Computed values

GaSr$_3$PO$_3$ [P6$_3$/mmc] by PBEsol (remark: doubtful) => reciprocal of the direction-averaged inverse hole effective mass 1.016 m_e
B3PAsSb [P3m1] by PET-OMAD-S (machine-learned potential) (remark: without LO-TO splitting) => ω$_{max}$(Γ) 768 1/cm
TiNbB2 [Pm] by RPA@r²SCAN => mixing energy relative to NbB and TiB in the Cmcm structure -6.349 meV per atom
Au$_2$CaGeS$_4$ [I222], using the CaAg$_2$GeS$_4$ cell parameters by PBEsol => calculated VBM–CBM gap 0.00 eV